First-principles data

Au2 Mg1 Y1 (Fm-3m, #225) / GGA-PBE / formation energy -0.79 eV per atom
Mg2Al2Se3S2 (P-3m1) / r²SCAN+rVV10 / step in the vacuum level across a free layer 0.00 eV
Be1 Ge1 N2 (P-3m1, #164) / r²SCAN+rVV10 / formation energy -0.61 eV per atom
Ni2 P1 Sc1 (Pnma, #62) / GGA-PBE / net magnetic moment 0.00 μB per atom
Hg1 N1 Nd3 (Pm-3m, #221) / GGA-PBE / density 8.52 g/cm³ / energy above competing phases -26 meV/atom / states at Fermi level 0.71 per eV per atom
α-WCl₆ / r²SCAN+D4 / formation energy -1.11 eV per atom [lab value: formation enthalpy = -602.5 kJ/mol (298 K)]
Ca1 F4 Tl2 (Pbam, #55) / r²SCAN / formation energy -2.85 eV per atom
SrIr2O6 (P21/m) / GGA-PBE / volume 13.7 Å³ per atom
Cl2 S1 Se4 (P1, #1) / r²SCAN+rVV10 / density 3.65 g/cm³ / energy above competing phases 65 meV/atom / cohesive energy 2.49 eV/atom
Sr(OH)₂·2H₂O (Cm, #8) / r²SCAN+rVV10 / formation energy -1.43 eV per atom
Br2 Eu2 H4 Zn1 (C2, #5) / the free ion's multiplets / free f ion's effective moment at 300 K 7.9 μB
Ba1 O6 Pb1 Te1 (P-6c2, #188) / r²SCAN / formation energy -1.65 eV per atom
K3 P1 (P6₃/mmc, #194) / r²SCAN+rVV10 / net magnetic moment 0.00 μB per atom
Al7CrO10(OH)4 (P21) / r²SCAN+U (remark: the magnetic order is undecided) / largest atomic moment 2.42 μB / magnetisation 0.17 T
Cu1 Ga3 Pt1 (P3m1, #156) / r²SCAN+rVV10 / formation energy -0.35 eV per atom
Br2 C3 Hf4 (P-3m1, #164) / r²SCAN+rVV10 / calculated band gap of a free layer 0.00 eV